First-principles data

formula	symmetry	functional	volume [Å³ per atom]
TaTi2IrO8	Pmmm	PET-OMat-S (machine-learned potential)	11